BaMoSbO6 in No. 149 / r2SCAN+U / effective mass of electrons in the (001) plane 7.7 m_e / electron effective mass along the c axis 22 m_e
CuS6Br2 in P-1 / r2SCAN+rVV10 / electron effective mass along a direction 16° from [001] 6.0 m_e / m_e* at 32° from the (100) plane normal 15 m_e / electron effective mass along a direction 8° from [110] 21 m_e
NH4B3H8 in No. 63 / r2SCAN+rVV10 / electron effective mass along a 0.64 m_e / electron effective mass along the c axis 1.0 m_e / electron mass parallel to the b-axis 1.4 m_e
CsCoNpSe3 in No. 63 / r2SCAN+rVV10 / electron effective mass along the c axis 1.0 m_e / electron effective mass along a 2.3 m_e / electron mass parallel to the b-axis 44 m_e
K3Nd2YSe6 in No. 12 / r2SCAN+rVV10 / electron mass parallel to the b-axis 0.48 m_e / electron effective mass along a 0.48 m_e / electron effective mass perpendicular to the ab plane 0.73 m_e
TlAuVCl6 in No. 1 / r2SCAN+U+rVV10 / electron effective mass at 6° from the a axis 4.5 m_e / electron effective mass along a direction 12° from [011] 6.6 m_e
Ca2Mn2Si4O11(OH)4·2H2O in No. 5 / r2SCAN+U / electron mass parallel to the b-axis 4.5 m_e
LaYCrN4 in P21/m / r2SCAN / electron mass parallel to the b-axis 1.1 m_e / electron effective mass along a direction 4° from [001] 1.9 m_e / m_e* at 4° from the (100) plane normal 5.8 m_e
KIrHCl6 in No. 1 / r2SCAN+rVV10 / electron effective mass along a direction 9° from [11−1] 1.6 m_e / electron effective mass along a direction 7° from [111] 2.2 m_e / effective mass of electrons in the [1−10] direction 32 m_e
C9H12INO3 in P21 / r2SCAN+rVV10 / electron mass parallel to the b-axis 2.8 m_e / electron effective mass along a 12 m_e
U(PO4)F2 in No. 59 / r2SCAN+rVV10 / electron mass parallel to the b-axis 14 m_e / electron effective mass along a 34 m_e
CsK2PdF5 in No. 127 / r2SCAN / electron effective mass along the c axis 8.0 m_e
K6H2Cl3F in No. 12 / r2SCAN+rVV10 / electron mass parallel to the b-axis 0.78 m_e / electron effective mass along a direction 23° from [101] 1.0 m_e / electron effective mass along a direction 18° from [10−1] 1.3 m_e
SrCuSi4O10 in No. 130 / r2SCAN / effective mass of electrons in the (001) plane 33 m_e
SnVSbO6 in P42nm / r2SCAN+U / effective mass of electrons in the (001) plane 0.37 m_e / electron effective mass along the c axis 0.34 m_e
C6H10CuN2O6S in No. 2 / r2SCAN+rVV10 / electron effective mass at 12° from the a axis 9.3 m_e / electron effective mass at 12° from the b axis 38 m_e